Within AM05, substitutional Co on the Pt site (4-fold site) in LiPt₂S₃ in R3̄m, No. 166 (12.5% Co substitution) is found to have a calculated widest gap near the Fermi level of 0.393 eV and a calculated gap between filled and empty levels of 0.000 eV.
Within DFT-LDA, Ag₅Pb₂O₆ in P3̄1m, No. 162 is found to have a density of states within about 0.4 eV of the Fermi level of 0.109 states/eV per atom.
Within PBE+D3(BJ), a sheet of NbWSe4 in C2/m (1 layer) is found to have a density of states within about 0.2 eV of the Fermi level of 0.598 states/eV per atom.
A (112̄0)-oriented surface of PbCdSSe in R3m, No. 160 (thickness t = 6.1 Å) was studied in DFT-LDA, where its ionization potential equals 5.2 eV.
LaY₃O₆ in P3m1, No. 156 was studied in r2SCAN meta-GGA, where its lattice constant a equals 3.730 Å, its lattice constant c equals 11.83 Å, its density equals 5.841 g/cm³, its mean distance to the nearest neighbour equals 2.312 Å and its shortest distance between two atoms equals 2.218 Å.
Within DFT-LDA, C substituting for N (site 1 of 6) in GaAl5N6 in Cm (5.56% C) is found to have a net spin moment of the cell of 1 μB and a largest spin moment on one atom of 0.529 μB.
Within DFT (PBE), a neutral Te vacancy (6-fold site) in a sheet of Sb2SSeTe (20-atom cell) (remark: doubtful) is found to have an ionization potential of 5.4 eV.
The (11-20) surface of Ga4AlSb5 in R3m (4.4 Å film) was studied in DFT (PBE), where its calculated band gap equals 1.0 eV. Experimentally, Al0.2Ga0.8Sb (alloy, F-43m) has a band gap of 0.94 eV (300 K, cast ingot, p-type 8.6e17 to 2.8e18 cm-3, optical).
ordered GaTe₀.₅Se₀.₅ in P3m1, No. 156 was studied in r2SCAN+D3(BJ), where its electron effective mass equals 0.12 m_e.
SnSi₃Ge₂N₈ in Pm, No. 6 was studied in r2SCAN meta-GGA, where its energy of mixing from SnGe5N8 and SnSi5N8 in the Pm structure equals 12.59 meV/atom.
Within HSEsol, substitutional N on the O site in CaCl2-type titanium dioxide (biaxial ε∥ = -1.5% on (100), doping level 1/32) (remark: doubtful) is found to have a calculated widest gap near the Fermi level of 2.316 eV. Measurements on undoped TiO2 (phase not stated) find a band gap of 3.01 eV.
A (0001)-oriented surface of α2-Ti₃Ga (thickness t = 16.1 Å) was studied in DFT (PBEsol), where its work function equals 4.2 eV.
Within r2SCAN meta-GGA, a sheet of Hf₂Zr₂P₄ICl₃ (remark: doubtful) is found to have an electron affinity of 4.4 eV.
Within DFT (PBE), substitutional In on the Ge site in HfGeO₄ (hafnium germanate) in Cmmm, No. 65 (1/4 substitution) is found to have a substitution energy of 1.4 eV.
Substitutional B on the C site in Nb₂SC MAX phase in P6₃/mmc, No. 194 (1/8 substitution) was studied in MACE-MPA-0 (machine-learned potential), where its substitution energy equals -0.4 eV.
Within r2SCAN meta-GGA, a neutral Ba vacancy in Ba2ZrTiO6 in Fm-3m (40-atom cell) is found to have a mean outward shift of the defect site's first shell of neighbours of 0.072 Å and a largest shift of a host atom of 0.074 Å.
Substitutional P on the S site (next to 2 Mg and 2 Zn) in ordered Mg₀.₂₅Zn₀.₇₅S in Pmm2, No. 25 (25% P-doped, under +3% (001) epitaxial strain) was studied in DFT (PBE), where its lattice constant a equals 4.009 Å, its lattice constant b equals 8.027 Å, its lattice constant c equals 5.404 Å, its mean distance from the doped site to its 4 nearest neighbours equals 2.478 Å and its change in volume per atom equals 1.969 %.
Nb₂O₃Se in P3m1, No. 156 was studied in PBE+D3(BJ), where its volume equals 14 Å³/atom.
A (110)-oriented surface of CoAuCuIn in F4̄3m, No. 216 (thickness t = 6.4 Å) was studied in AM05 (remark: doubtful), where its spin polarisation near the Fermi level equals -66.92 % and its largest spin moment on one atom equals 1.335 μB.
Within optB88-vdW, the (001) surface of ZrTi4N5 in Immm (22.7 Å film) is found to have a density of states within about 0.2 eV of the Fermi level of 0.457 states/eV per atom.
Within PBE0@PBE, a (100)-oriented surface of polar orthorhombic hafnia in Pca2₁, No. 29 (thickness t = 5.3 Å) is found to have a calculated band gap of 6.6 eV. In experiments on bulk HfO2 (phase not stated), the band gap is 5.8 eV (approximate value).
B₆As₂PSb₃ in P31m, No. 157 was studied in SevenNet-l3i5 (machine-learned potential), where its longitudinal speed of sound in a polycrystal equals 6.300 km/s, its transverse speed of sound in a polycrystal equals 3.517 km/s and its elastic Debye temperature equals 469.6 K.
Within DFT-LDA, a (010)-oriented surface of Ni₃AgZn₄ in Cmmm, No. 65 (thickness t = 18.0 Å) is found to have a density of states within about 0.2 eV of the Fermi level of 0.425 states/eV per atom.
Within GFN1-xTB (tight binding), substitutional Sb on the Se site in a sheet of PtSe₂ (platinum diselenide) (4.17% Sb substitution) is found to have a density of states within about 0.4 eV of the Fermi level of 0.179 states/eV per atom.
Within PET-OMat-S (machine-learned potential), GeC₃ in Imm2, No. 44 is found to have a volume of 9 Å³/atom.
A (110)-oriented surface of Mn₂ZnAl in P4/mmm, No. 123 (thickness t = 5.8 Å) was studied in DFT (PBEsol) (remark: doubtful: it includes the strain energy of another functional's geometry), where its surface energy equals 2.2 J/m2.
A sheet of Nb₂S₅ in Pmmn, No. 59 (2L) was studied in r2SCAN+D3(BJ), where its calculated smallest direct gap equals 1.080 eV.
Cs3RbH4 in Pm-3m was studied in r2SCAN meta-GGA, where its hole mass (harmonic mean over directions) equals 0.723 m_e, its shear modulus (Hill average) equals 6.98 GPa, its Young's modulus (Hill average) equals 17.04 GPa, its highest zone-centre vibration of the computed cell equals 527.5 cm⁻¹, its energy of mixing from RbH and CsH in the Fm-3m structure equals 8.923 meV/atom and its Poisson's ratio (Hill average) equals 0.220.
AlGaZnO₄ in Cm, No. 8 was studied in MACE-MPA-0 (machine-learned potential), where its volume equals 11 Å³/atom.
Within DFT (PBE), RhCo in P-6m2 is found to have a volume of 13 Å³/atom.
Within DFT (PBEsol), Hf₃Zr₂TiN₆ in C2/m, No. 12 is found to have a density of states within about 0.4 eV of the Fermi level of 0.336 states/eV per atom.
A (101̄0)-oriented surface of BiPd in P6₃/mmc, No. 194 (thickness t = 14.7 Å) was studied in DFT (PBE), where its density of states within about 0.2 eV of the Fermi level equals 0.590 states/eV per atom.